Relaxed structures from a DFT study of O on P's site at the P core of the 90° Shockley partial in InP (F-43m)

They can include metastable forms and reference structures, such as a clean host or a free molecule. Learned potentials proposed many of the starting structures, and made any amorphous part.

The defect in the dipole's cell (In288OP287, charge +1), relaxed in r2SCAN:
576
Lattice="20.4103 -20.5032 0.021 22.9027 20.5032 -0.0398 0 0 16.707" pbc="T T T"
P 21.213 -17.524 0.026
In 23.612 -16.665 0.022
P 16.282 -14.079 0.027
P 23.501 -14.107 0.011
In 18.705 -13.229 0.022
P 11.418 -10.658 0.034
P 18.675 -10.67 0.012
In 13.846 -9.789 0.01
In 21.09 -9.82 0.005
P 21.137 -7.259 0.001
In 8.951 -6.361 0.026
P 37.673 -3.916 0.035
P 8.851 -3.808 0.025
In 3.961 -2.978 0.021
P 39.624 -0.438 0.007
In 1.103 0.426 0.027
In 8.184 0.405 0.044
In 37.203 0.446 0.03
P 36.869 2.992 0.026
In 17.379 3.9 -0.013
In 39.303 3.867 0.004
P 31.899 6.341 0.034
P 17.444 6.445 -0.004
P 24.603 6.422 -0.013
In 19.834 7.283 -0.013
In 27.022 7.268 -0.004
In 34.315 7.266 0.014
P 19.843 9.835 -0.002
P 27.056 9.827 -0.004
In 15.037 10.621 0.022
In 22.238 10.695 -0.01
In 29.474 10.687 0.013
P 29.441 13.248 -0.005
P 22.182 13.253 -0.006
In 17.383 14.031 0.003
In 24.588 14.107 -0.012
P 24.45 16.662 -0.019
In 19.621 17.516 -0.002
P 3.526 -0.442 0.082
In 31.849 3.762 0.128
P 14.994 13.181 0.071
In 33.035 -3.578 0.18
In 14.548 0.594 0.193
In 12.059 0.594 1.464
P 12.754 -3.714 1.933
In 12.673 -6.29 2.037
P 30.301 -0.543 1.956
O 34.356 -0.477 1.979
P 22.972 -0.424 2.047
In 25.415 0.444 1.979
P 11.428 3.038 2.013
P 25.718 2.992 2.049
In 6.756 3.892 2.038
In 13.789 3.939 2.042
In 9.066 7.274 2.027
P 17.622 -17.502 2.122
In 20.035 -16.645 2.117
P 19.913 -14.091 2.106
P 27.083 -14.063 2.068
In 15.047 -13.242 2.119
In 22.32 -13.241 2.099
P 15.041 -10.668 2.105
P 22.283 -10.683 2.091
P 29.45 -10.682 2.069
In 31.861 -9.904 2.077
In 10.217 -9.753 2.127
In 17.47 -9.811 2.102
In 24.682 -9.824 2.088
P 31.847 -7.354 2.073
P 24.717 -7.266 2.081
P 10.232 -7.17 2.112
P 17.52 -7.247 2.102
In 19.946 -6.397 2.09
In 27.114 -6.425 2.082
P 27.238 -3.861 2.062
P 5.22 -3.815 2.12
P 20.105 -3.837 2.091
In 22.528 -2.963 2.069
In 29.636 -3.044 2.102
In 36.543 -3.05 2.136
In 15.281 -2.923 2.058
P 35.951 -0.554 2.059
P 15.912 -0.438 2.114
In 4.78 0.43 2.146
In 18.284 0.428 2.099
In 40.838 0.45 2.075
P 4.391 2.976 2.084
P 18.511 2.985 2.074
In 28.168 3.826 2.063
In 35.595 3.771 2.132
In 20.901 3.857 2.072
P 21.008 6.414 2.077
P 28.252 6.39 2.074
P 35.521 6.352 2.095
P 13.842 6.475 2.074
In 30.686 7.235 2.128
In 16.245 7.262 2.083
In 23.406 7.284 2.077
P 16.245 9.812 2.102
P 23.438 9.842 2.081
P 30.712 9.816 2.098
In 18.637 10.662 2.087
In 25.848 10.701 2.082
P 18.583 13.217 2.093
P 25.811 13.261 2.08
In 20.969 14.092 2.082
In 28.228 14.129 2.086
P 20.826 16.649 2.077
In 23.218 17.513 2.067
P 22.83 20.059 2.067
In 34.224 -6.499 2.201
In 7.644 -2.913 2.151
P 33.1 2.87 2.222
P 7.233 -0.376 2.261
P 34.157 -3.9 2.352
In 32.586 0.417 2.778
P 12.322 -0.416 3.857
In 28.946 0.4 3.951
In 26.097 -2.979 4.143
In 11.645 -2.88 4.092
P 26.534 -0.441 4.087
P 39.625 -0.429 4.135
In 37.182 0.454 4.109
P 14.926 2.973 4.115
P 7.876 3.103 4.148
In 10.267 3.934 4.112
In 24.507 3.862 4.138
P 10.257 6.478 4.117
P 21.225 -17.518 4.203
In 23.627 -16.663 4.197
P 16.289 -14.083 4.201
P 23.506 -14.108 4.186
In 25.901 -13.257 4.174
In 18.71 -13.232 4.194
P 11.423 -10.665 4.208
P 18.681 -10.675 4.185
P 25.851 -10.703 4.172
In 28.247 -9.884 4.162
In 13.838 -9.754 4.185
In 21.094 -9.824 4.18
P 21.142 -7.265 4.173
P 28.245 -7.338 4.164
P 13.862 -7.173 4.159
In 30.656 -6.615 4.176
In 16.313 -6.357 4.186
In 23.544 -6.399 4.166
In 9.03 -6.23 4.203
P 30.643 -4.087 4.161
P 37.703 -3.912 4.216
P 16.434 -3.795 4.188
P 23.695 -3.841 4.154
P 9.065 -3.626 4.209
In 3.935 -2.988 4.198
In 18.901 -2.959 4.17
P 3.532 -0.446 4.189
P 19.373 -0.429 4.224
In 1.128 0.434 4.174
In 14.72 0.401 4.191
In 21.802 0.44 4.16
P 29.388 2.932 4.154
P 22.093 2.991 4.152
P 36.878 2.999 4.207
In 17.313 3.831 4.153
In 39.308 3.865 4.17
P 31.897 6.339 4.234
P 17.411 6.391 4.168
P 24.621 6.423 4.155
In 12.654 7.282 4.161
In 19.804 7.251 4.164
In 27.038 7.284 4.157
In 34.318 7.258 4.186
P 12.64 9.826 4.163
P 19.828 9.808 4.171
P 27.083 9.851 4.164
In 15.043 10.624 4.187
In 22.223 10.68 4.169
In 29.505 10.734 4.176
P 15.022 13.176 4.234
P 22.171 13.238 4.169
P 29.51 13.314 4.166
In 17.403 14.043 4.193
In 24.575 14.096 4.166
P 24.432 16.65 4.159
In 19.641 17.528 4.164
In 31.875 3.76 4.309
In 8.357 0.584 4.39
In 32.912 -3.121 4.482
P 32.29 -0.652 5.204
In 10.845 0.585 5.656
P 30.189 -0.632 5.94
P 27.189 -3.898 6.244
P 20.108 -3.842 6.246
In 29.577 -3.125 6.225
In 22.529 -2.97 6.24
P 36.165 -0.487 6.22
P 22.982 -0.435 6.234
In 40.857 0.443 6.212
In 25.392 0.46 6.193
P 11.433 3.035 6.176
P 18.489 2.979 6.245
P 25.702 3.004 6.23
In 20.892 3.843 6.236
In 28.14 3.849 6.213
In 13.823 3.852 6.218
P 13.837 6.411 6.229
P 21.003 6.404 6.249
P 28.241 6.408 6.247
In 9.065 7.267 6.218
In 23.405 7.27 6.242
In 28.216 14.108 6.247
P 22.872 20.073 6.235
P 17.61 -17.51 6.3
In 20.027 -16.654 6.293
P 19.907 -14.098 6.285
P 27.081 -14.07 6.276
In 15.081 -13.206 6.287
In 22.316 -13.248 6.277
P 22.278 -10.69 6.27
P 29.448 -10.686 6.253
P 15.056 -10.643 6.268
In 31.852 -9.891 6.279
In 10.217 -9.755 6.292
In 17.483 -9.804 6.271
In 24.676 -9.831 6.257
P 24.705 -7.276 6.256
P 31.848 -7.347 6.284
P 10.23 -7.171 6.288
P 17.53 -7.247 6.259
In 27.105 -6.454 6.254
In 19.953 -6.397 6.258
In 12.671 -6.291 6.271
P 5.197 -3.843 6.276
P 12.742 -3.709 6.274
In 36.53 -3.034 6.29
In 7.61 -2.918 6.274
In 15.249 -2.907 6.299
P 6.987 -0.432 6.324
In 4.618 0.423 6.314
In 18.128 0.434 6.298
P 4.379 2.981 6.272
In 6.755 3.882 6.264
In 35.657 3.871 6.311
P 35.563 6.425 6.277
In 16.229 7.246 6.255
In 30.669 7.265 6.294
P 16.239 9.8 6.272
P 23.434 9.829 6.253
P 30.705 9.838 6.269
In 18.636 10.644 6.262
In 25.845 10.685 6.252
P 18.595 13.196 6.27
P 25.801 13.244 6.251
In 20.975 14.092 6.259
P 20.836 16.651 6.251
In 23.226 17.522 6.25
In 34.237 -6.536 6.35
P 34.213 -3.991 6.446
P 15.668 -0.372 6.413
P 33.24 2.944 6.423
In 33.89 0.484 6.863
P 10.571 -0.434 8.035
In 29.093 0.448 8.148
P 26.627 -0.433 8.234
In 25.894 -13.207 8.349
P 25.87 -10.656 8.347
In 28.273 -9.83 8.338
P 28.299 -7.272 8.341
P 13.894 -7.222 8.335
In 23.539 -6.4 8.344
P 30.788 -3.876 8.334
P 16.486 -3.836 8.343
P 23.685 -3.838 8.334
In 18.929 -2.98 8.34
In 26.086 -2.961 8.318
In 11.269 -2.9 8.266
P 39.756 -0.451 8.334
P 19.379 -0.448 8.332
In 21.783 0.443 8.304
In 37.374 0.409 8.255
P 7.931 2.979 8.33
P 22.079 2.992 8.327
P 29.392 2.981 8.29
P 15.006 3.105 8.329
In 10.293 3.886 8.276
In 17.38 3.9 8.338
In 24.493 3.865 8.318
P 10.254 6.434 8.297
P 17.444 6.445 8.342
P 24.603 6.42 8.336
In 12.656 7.235 8.317
In 19.835 7.28 8.342
In 27.022 7.266 8.338
P 12.649 9.779 8.326
P 27.054 9.827 8.345
In 22.239 10.692 8.345
P 22.183 13.25 8.349
P 29.438 13.251 8.345
In 24.589 14.104 8.344
P 24.452 16.659 8.339
In 19.646 17.497 8.347
P 21.219 -17.521 8.384
In 23.617 -16.659 8.378
P 16.283 -14.084 8.38
P 23.51 -14.1 8.365
In 18.705 -13.232 8.374
P 11.417 -10.655 8.388
P 18.674 -10.672 8.365
In 13.844 -9.789 8.362
In 21.089 -9.822 8.357
P 21.133 -7.261 8.352
In 8.949 -6.358 8.378
In 16.334 -6.388 8.352
In 30.697 -6.446 8.356
P 37.699 -3.93 8.367
P 8.849 -3.806 8.379
In 3.963 -2.981 8.378
P 3.536 -0.443 8.443
In 1.118 0.429 8.397
In 8.18 0.403 8.399
P 36.883 2.943 8.382
In 31.865 3.795 8.437
In 39.3 3.862 8.357
P 31.885 6.37 8.386
In 34.308 7.269 8.361
P 19.843 9.832 8.353
In 15.043 10.609 8.366
In 29.471 10.691 8.357
P 15.013 13.16 8.413
In 17.396 14.024 8.352
In 14.551 0.592 8.546
In 33.191 -3.098 8.594
P 33.947 -0.637 9.258
In 12.06 0.592 9.817
P 35.992 -0.624 10.17
P 12.756 -3.712 10.286
P 29.999 -0.5 10.309
In 25.376 0.45 10.32
P 27.079 -14.067 10.422
P 22.281 -10.686 10.443
P 29.443 -10.692 10.421
In 31.854 -9.924 10.426
In 24.679 -9.827 10.437
P 31.84 -7.382 10.423
P 24.711 -7.271 10.43
In 19.938 -6.402 10.441
In 27.107 -6.431 10.419
In 12.674 -6.288 10.389
P 27.209 -3.87 10.404
P 20.092 -3.842 10.442
In 22.511 -2.966 10.416
In 29.598 -3.047 10.394
In 15.284 -2.922 10.411
P 22.945 -0.427 10.396
In 40.846 0.452 10.446
P 4.389 2.974 10.441
P 11.429 3.035 10.366
P 18.513 2.985 10.426
P 25.707 2.994 10.399
In 28.153 3.835 10.399
In 6.754 3.889 10.393
In 13.79 3.935 10.395
In 20.905 3.853 10.425
P 35.507 6.324 10.437
P 21.01 6.41 10.432
P 28.243 6.398 10.425
P 13.844 6.469 10.425
In 9.062 7.267 10.378
In 16.249 7.251 10.434
In 23.409 7.279 10.43
P 16.25 9.798 10.449
P 23.438 9.839 10.437
P 30.705 9.837 10.448
In 18.638 10.66 10.444
In 25.849 10.696 10.437
P 25.81 13.258 10.437
In 20.973 14.085 10.44
In 28.227 14.127 10.441
P 20.832 16.642 10.44
In 23.222 17.511 10.428
P 22.835 20.056 10.437
P 17.623 -17.505 10.477
In 20.038 -16.647 10.473
P 19.911 -14.094 10.46
In 15.033 -13.258 10.466
In 22.319 -13.243 10.452
P 15.035 -10.681 10.457
In 17.463 -9.82 10.454
In 10.215 -9.746 10.476
P 17.513 -7.254 10.454
P 10.231 -7.164 10.464
In 34.223 -6.579 10.54
P 5.219 -3.817 10.478
In 36.525 -3.136 10.465
In 7.643 -2.914 10.507
P 15.918 -0.437 10.467
In 4.777 0.428 10.511
In 18.293 0.427 10.451
In 35.546 3.731 10.451
In 30.669 7.263 10.468
P 18.585 13.215 10.452
P 7.231 -0.377 10.619
P 33.023 2.887 10.579
P 34.184 -4.039 10.699
In 32.294 0.426 10.883
P 12.326 -0.416 12.211
In 11.647 -2.88 12.446
In 28.804 0.437 12.353
In 37.095 0.427 12.425
P 23.5 -14.112 12.54
In 25.896 -13.263 12.527
In 18.698 -13.245 12.545
P 18.672 -10.686 12.537
P 25.842 -10.71 12.523
In 28.238 -9.895 12.512
In 13.837 -9.754 12.534
In 21.086 -9.833 12.53
P 28.228 -7.351 12.509
P 21.13 -7.274 12.524
P 13.861 -7.173 12.511
In 30.639 -6.637 12.511
In 16.312 -6.357 12.539
In 23.531 -6.407 12.513
P 30.606 -4.108 12.462
P 16.434 -3.795 12.543
P 23.669 -3.849 12.503
In 18.901 -2.96 12.528
In 26.064 -2.987 12.483
P 26.432 -0.441 12.461
P 39.553 -0.441 12.47
In 14.725 0.4 12.544
In 21.805 0.437 12.526
P 14.928 2.973 12.469
P 22.094 2.988 12.51
P 29.344 2.952 12.513
P 36.844 2.972 12.531
P 7.876 3.099 12.501
In 17.316 3.829 12.508
In 39.294 3.845 12.515
In 10.267 3.928 12.464
In 24.508 3.857 12.497
P 17.411 6.39 12.525
P 24.621 6.418 12.513
P 10.256 6.471 12.467
In 19.806 7.249 12.519
In 12.653 7.271 12.513
In 27.038 7.281 12.515
In 34.312 7.261 12.52
P 12.641 9.812 12.512
P 19.828 9.808 12.529
P 27.083 9.849 12.521
In 15.053 10.583 12.546
In 22.224 10.678 12.526
In 29.503 10.736 12.535
P 22.17 13.237 12.531
P 29.51 13.316 12.523
In 17.396 14.041 12.546
In 24.575 14.094 12.524
P 24.43 16.649 12.522
In 19.634 17.52 12.518
P 21.223 -17.521 12.561
In 23.626 -16.666 12.553
P 16.273 -14.101 12.55
P 11.421 -10.662 12.556
In 9.031 -6.229 12.558
P 37.689 -3.899 12.579
P 9.066 -3.626 12.563
In 3.933 -2.99 12.557
P 3.52 -0.449 12.553
P 19.375 -0.43 12.583
In 1.112 0.43 12.55
In 31.811 3.823 12.618
P 31.876 6.385 12.582
P 15.035 13.126 12.579
In 32.899 -3.203 12.731
In 8.361 0.581 12.744
P 32.176 -0.721 13.313
In 10.848 0.585 14.01
P 30.159 -0.638 14.257
In 29.536 -3.134 14.502
P 11.434 3.035 14.53
In 20.018 -16.662 14.645
P 19.896 -14.105 14.637
P 27.077 -14.075 14.629
In 22.307 -13.255 14.629
In 15.086 -13.201 14.639
P 22.268 -10.696 14.622
P 29.44 -10.697 14.603
P 15.056 -10.64 14.62
In 31.846 -9.911 14.624
In 10.218 -9.757 14.645
In 17.484 -9.804 14.625
In 24.665 -9.839 14.607
P 31.831 -7.365 14.625
P 24.688 -7.284 14.605
P 10.232 -7.173 14.642
P 17.531 -7.247 14.613
In 27.085 -6.463 14.592
In 19.954 -6.399 14.613
In 12.672 -6.292 14.624
P 27.156 -3.906 14.584
P 5.2 -3.845 14.632
P 20.109 -3.844 14.604
P 12.744 -3.71 14.628
In 22.531 -2.973 14.604
In 7.612 -2.919 14.629
P 36.094 -0.493 14.614
P 22.977 -0.437 14.612
In 40.763 0.433 14.592
In 25.385 0.459 14.599
In 33.85 0.621 14.572
P 4.38 2.978 14.626
P 18.489 2.979 14.602
P 25.696 3.003 14.599
In 20.893 3.841 14.594
In 6.755 3.878 14.617
In 13.824 3.852 14.572
In 28.129 3.853 14.587
P 13.837 6.41 14.586
P 21.003 6.402 14.604
P 28.238 6.41 14.614
P 35.561 6.444 14.617
In 16.231 7.241 14.616
In 9.063 7.257 14.568
In 23.405 7.268 14.599
P 16.24 9.794 14.643
P 23.435 9.828 14.609
P 30.705 9.839 14.631
In 18.633 10.649 14.616
In 25.846 10.683 14.609
P 18.586 13.205 14.628
P 25.803 13.242 14.607
In 20.968 14.098 14.617
In 28.217 14.106 14.605
P 20.819 16.66 14.614
In 23.213 17.527 14.607
P 22.805 20.073 14.592
P 17.594 -17.514 14.65
In 34.236 -6.603 14.674
P 34.185 -4.03 14.733
In 36.503 -3.063 14.662
In 15.251 -2.907 14.654
P 6.989 -0.433 14.679
In 4.621 0.421 14.668
In 18.13 0.433 14.656
P 33.213 3.034 14.727
In 35.672 3.902 14.651
In 30.665 7.268 14.663
P 15.669 -0.372 14.769
P 10.573 -0.435 16.387
In 11.271 -2.901 16.62
P 26.695 -0.439 16.61
In 29.193 0.407 16.568
In 10.294 3.888 16.63
In 25.885 -13.221 16.702
P 25.849 -10.674 16.699
In 28.252 -9.868 16.69
P 28.239 -7.315 16.691
P 13.895 -7.222 16.688
In 30.632 -6.548 16.702
In 16.336 -6.388 16.707
In 23.544 -6.398 16.701
P 30.614 -3.969 16.662
P 16.488 -3.836 16.699
P 23.702 -3.836 16.693
In 18.933 -2.981 16.699
In 26.107 -2.96 16.684
P 19.378 -0.448 16.693
In 21.781 0.443 16.675
P 7.933 2.98 16.684
P 22.078 2.992 16.687
P 29.395 2.954 16.654
P 15.005 3.107 16.685
In 24.491 3.868 16.684
P 10.254 6.437 16.651
In 12.655 7.24 16.672
P 12.645 9.786 16.681
